DFT results

compound & symmetry & method & calculated band gap [eV] \\
\hline
Mg$_{2}$BiPO$_{6}$ & Cmcm, No. 63 & DFT-HSE06 & 5.07 \\